First-principles data

[PBE] BaFeCoAs2 [I-4m2, tetragonal]: DOS within ~0.2 eV of E_F = 0.567 states/eV per atom
[HSEsol] Pb4Te3S [Pm-3m, cubic]: calculated band gap E_g = 0.41 eV
[PBE] PtGa, slab cut parallel to the (001) plane, approximately 8 Å thick, with Al on the outermost Pt sites: DOS within ~0.2 eV of E_F = 0.303 states/eV per atom
[PET-MAD-S 1.6 (machine-learned potential)] Ba4H3FCl4 [I-42m, tetragonal]: average volume per atom = 23.3 Å3/atom